Calculated properties

Task: estimate the RPBE on r2SCAN geometries result for Si dissolved in IrO2 (P42/mnm) (Δμ_i ≤ 0 and vacancy E_f ≥ 0 as the only bounds on the rich limits, no limits from other compounds) (remark: the same calculation in r2SCAN missed its lab check).
Answer: equilibrium activation energy for diffusion by the Ir vacancy mechanism, relative to its most stable site (Ir-rich limit) 5.85 eV and activation energy for Ir-vacancy-mediated diffusion at equilibrium under O-rich conditions, referenced to the most stable site 4.02 eV